1. ScCu6Si2 (P4/mmm), neutral O interstitial, 36-atom cell, from the pure elements: optB88-vdW (remark: doubtful: it includes the strain energy of another functional's geometry) defect formation energy -1.73 eV
2. Sn2Si2CGe3 (Cmm2), neutral Si vacancy defect (VSi) (next to 1 C), relative to the pure elements, supercell of 32 atoms: PET-OMAD-S (machine-learned potential) defect formation energy 2.43 eV